{"compound": "NbSbO4", "space_group": "Pna2_1, No. 33", "method": "the study of doping limits (r2SCAN, against HSE06's band edges)", "p-type Fermi-level pinning energy above the valence-band maximum [eV]": 1.12, "upper limit of the Fermi level under n-type doping, measured down from the CBM [eV]": 0.95}
{"compound": "Au2SiO3", "space_group": "C2/c, No. 15", "method": "the study of doping limits (r2SCAN, against HSE06's band edges)", "p-type Fermi-level pinning energy above the valence-band maximum [eV]": -1.11, "upper limit of the Fermi level under n-type doping, measured down from the CBM [eV]": 1.74}
{"compound": "CsScTe2", "space_group": "R-3m, No. 166", "method": "the study of doping limits (r2SCAN, against HSE06's band edges)", "p-type Fermi-level pinning energy above the valence-band maximum [eV]": -0.52, "upper limit of the Fermi level under n-type doping, measured down from the CBM [eV]": -0.04}
{"compound": "RbY2CuS4", "space_group": "Cmcm, No. 63", "method": "the study of doping limits (r2SCAN, against HSE06's band edges)", "p-type Fermi-level pinning energy above the valence-band maximum [eV]": -0.40, "upper limit of the Fermi level under n-type doping, measured down from the CBM [eV]": 0.21}
{"compound": "Ir5PtIn3GeS4", "space_group": "P2", "method": "the study of doping limits (r2SCAN, against HSE06's band edges)", "p-type Fermi-level pinning energy above the valence-band maximum [eV]": -0.54, "upper limit of the Fermi level under n-type doping, measured down from the CBM [eV]": 0.74}
{"compound": "In2GaAs3", "space_group": "P3m1, No. 156", "method": "the study of doping limits (r2SCAN+rVV10, against HSE06's band edges)", "p-type Fermi-level pinning energy above the valence-band maximum [eV]": -0.69, "upper limit of the Fermi level under n-type doping, measured down from the CBM [eV]": -1.00}
{"compound": "ordered In0.75Al0.25As", "space_group": "R3m, No. 160", "method": "the study of doping limits (r2SCAN, against HSE06's band edges)", "p-type Fermi-level pinning energy above the valence-band maximum [eV]": -0.51, "upper limit of the Fermi level under n-type doping, measured down from the CBM [eV]": -0.90}
{"compound": "ordered In0.25Ga0.75Te", "space_group": "R3m, No. 160", "method": "the study of doping limits (r2SCAN+rVV10, against HSE06's band edges)", "p-type Fermi-level pinning energy above the valence-band maximum [eV]": -0.88, "upper limit of the Fermi level under n-type doping, measured down from the CBM [eV]": -0.04}
{"compound": "B5C2N5", "space_group": "Cc, No. 9", "method": "the study of doping limits (r2SCAN+rVV10, against HSE06's band edges)", "p-type Fermi-level pinning energy above the valence-band maximum [eV]": -1.52, "upper limit of the Fermi level under n-type doping, measured down from the CBM [eV]": -0.80}
{"compound": "Rb2PtSe2", "space_group": "Immm", "method": "the study of doping limits (r2SCAN+rVV10, against HSE06's band edges)", "p-type Fermi-level pinning energy above the valence-band maximum [eV]": -1.69, "upper limit of the Fermi level under n-type doping, measured down from the CBM [eV]": 0.10, "larger of the n-type and p-type doping limits [eV]": 0.10}
{"compound": "VO2F", "space_group": "Cc, No. 9", "method": "the study of doping limits (r2SCAN, against HSE06's band edges)", "p-type Fermi-level pinning energy above the valence-band maximum [eV]": 2.38, "upper limit of the Fermi level under n-type doping, measured down from the CBM [eV]": 0.15, "lower of the n-type and p-type doping limits [eV]": 0.15}
{"compound": "Li8Ge2TeSe7", "space_group": "Pm, No. 6", "method": "the study of doping limits (r2SCAN+rVV10, against HSE06's band edges)", "p-type Fermi-level pinning energy above the valence-band maximum [eV]": 0.84, "upper limit of the Fermi level under n-type doping, measured down from the CBM [eV]": 0.60, "lower of the n-type and p-type doping limits [eV]": 0.60}
{"compound": "Lu2BeS4", "space_group": "Pnma, No. 62", "method": "the study of doping limits (r2SCAN, against HSE06's band edges)", "p-type Fermi-level pinning energy above the valence-band maximum [eV]": 0.31, "upper limit of the Fermi level under n-type doping, measured down from the CBM [eV]": 0.26}
{"compound": "In8Ga3AlAs12", "space_group": "I-4, No. 82", "method": "the study of doping limits (r2SCAN, against HSE06's band edges)", "p-type Fermi-level pinning energy above the valence-band maximum [eV]": -0.44, "upper limit of the Fermi level under n-type doping, measured down from the CBM [eV]": -0.92}
{"compound": "Sb3O4F7", "space_group": "P2_1/m, No. 11", "method": "the study of doping limits (r2SCAN+rVV10, against HSE06's band edges)", "p-type Fermi-level pinning energy above the valence-band maximum [eV]": 2.02}
{"compound": "corundum-type In2O3", "space_group": "R-3c", "method": "the study of doping limits (r2SCAN, against HSE06's band edges)", "p-type Fermi-level pinning energy above the valence-band maximum [eV]": 0.94, "upper limit of the Fermi level under n-type doping, measured down from the CBM [eV]": -2.12}
{"compound": "ordered Sn0.1Ge0.9", "space_group": "I-4, No. 82", "method": "the study of doping limits (r2SCAN+rVV10, against HSE06's band edges)", "p-type Fermi-level pinning energy above the valence-band maximum [eV]": -1.55, "upper limit of the Fermi level under n-type doping, measured down from the CBM [eV]": -0.48}
{"compound": "YZnAsO", "space_group": "P4/nmm, No. 129", "method": "the study of doping limits (r2SCAN, against HSE06's band edges)", "p-type Fermi-level pinning energy above the valence-band maximum [eV]": -0.56, "upper limit of the Fermi level under n-type doping, measured down from the CBM [eV]": 0.88}
{"compound": "CuAlSiSe4", "space_group": "I-4, No. 82", "method": "the study of doping limits (r2SCAN+rVV10, against HSE06's band edges)", "p-type Fermi-level pinning energy above the valence-band maximum [eV]": 0.39, "upper limit of the Fermi level under n-type doping, measured down from the CBM [eV]": 1.50, "lower of the n-type and p-type doping limits [eV]": 0.39}
{"compound": "Y2BeS4", "space_group": "Pnma", "method": "the study of doping limits (r2SCAN, against HSE06's band edges)", "p-type Fermi-level pinning energy above the valence-band maximum [eV]": 0.49, "upper limit of the Fermi level under n-type doping, measured down from the CBM [eV]": 0.13}
{"compound": "ilmenite NaSbO3", "method": "the study of doping limits (r2SCAN, against HSE06's band edges)", "p-type Fermi-level pinning energy above the valence-band maximum [eV]": 1.73, "upper limit of the Fermi level under n-type doping, measured down from the CBM [eV]": -0.78}
{"compound": "Li2CuVO4", "space_group": "Pmn21", "method": "the study of doping limits (r2SCAN, against HSE06's band edges)", "p-type Fermi-level pinning energy above the valence-band maximum [eV]": -0.47, "upper limit of the Fermi level under n-type doping, measured down from the CBM [eV]": 1.46}
{"compound": "Sr3(BO3)P", "space_group": "P6_3/mmc, No. 194", "method": "the study of doping limits (r2SCAN+rVV10, against HSE06's band edges)", "p-type Fermi-level pinning energy above the valence-band maximum [eV]": -0.01}
{"compound": "BiOsSe", "space_group": "P21/c", "method": "the study of doping limits (r2SCAN, against HSE06's band edges)", "p-type Fermi-level pinning energy above the valence-band maximum [eV]": -0.02, "upper limit of the Fermi level under n-type doping, measured down from the CBM [eV]": -0.15}